Computed values

Calculations on tetragonal Pb₄MnSe₂Te₃ (space group I4mm, no. 107) (ε_biax = +2.4% in the (001) plane, all other strains zero) with PBEsol+DMFT (remark: not the ground state) yield a calculated energy band gap of 0.75 eV.
Calculations on Sc2GeS4 (space group C2/m) with GGA-PBEsol yield a calculated energy band gap of 0.40 eV.
Calculations on cubic RbKMnF₆ (space group F-43m, no. 216) (↑↑ spin arrangement) with GGA-PBEsol yield a V/N of 16.0 Å^3/atom.
With HSE06 hybrid DFT, we obtain for Sr2Se3 (space group P-1) a V/N of 30.1 Å^3/atom.
With GGA-PBEsol, we obtain for orthorhombic Mn₃Ga₄ (space group Immm, no. 71) a magnetic moment of 1.06 μ_B/atom.
With GGA-PBEsol, we obtain for trigonal Ag₂ClI (space group P3m1, no. 156) (+1.5% strain along the [11-20] axis, no transverse cell relaxation) an energy relative to the unstrained structure of 0.774 meV per atom and a stress along the uniaxial loading direction (positive for tension) of 0.613 GPa.
With HSE06 hybrid DFT, we obtain for tetragonal Ti₂Al₂WRu₃ (space group P4mm, no. 99) a C33 of 343.8 GPa, a C44 of 109.8 GPa, a Poisson's ratio (Hill) of 0.285, a longitudinal wave speed cL in a polycrystal of 6.342 km/s, a shear sound speed (polycrystalline) of 3.479 km/s and a θD^el of 476.6 K.
With SCAN+rVV10, we obtain for cubic Mn₄Co₈SnPb₃ (space group Pm-3m, no. 221) (uniaxially strained by +1.6% along [001]) a magnetic moment of 1.37 μ_B/atom.
Calculations on trigonal Mg₂HgCdTe₄ (space group P3m1, no. 156) with WC (remark: doubtful: it includes the strain energy of another functional's geometry) yield a formation energy of -0.52 eV per atom.
With LAK, we obtain for 4H-Ge (uniaxially strained by +1% along [0001]) an energy relative to the unstrained structure of 1.155 meV per atom and a stress along the uniaxial loading direction (positive for tension) of 1.501 GPa.
With r2SCAN meta-GGA, we obtain for rhombohedral Bi₂RuTiO₆ (space group R-3m, no. 166) (P = 1.5 GPa) a V/N of 12.7 Å^3/atom.
Calculations on B11 TiAu (ε_biax = +3% in the (110) plane, all other strains zero) with r2SCAN meta-GGA yield a DOS within ~0.2 eV of EF of 0.534 states/eV per atom, an avg. Fermi velocity vF of 4.053 10⁵ m/s, an energy relative to the unstrained structure of 30.66 meV per atom and an average of the two in-plane principal stresses (tension taken as positive) of 9.292 GPa.